Simulation summary

Formula  System  Method  Mean Cu-N bond length [Å]  Smallest intermolecular Cl–Cl separation [Å]  Nearest Cl–N distance between neighboring molecules [Å]  Nearest Cl–C distance between neighboring molecules [Å]  Nearest Cu–Cl distance between neighboring molecules [Å]
solid Cu(C4H2Cl6N3)2 (C4H2Cl6N3 has SMILES N=C(N=C([NH-])C(Cl)(Cl)Cl)C(Cl)(Cl)Cl)  molecular solid crystallizing in P$\bar{1}$, primitive cell containing 1 formula unit  rev-vdW-DF2  1.949  3.45  3.39  3.68  3.31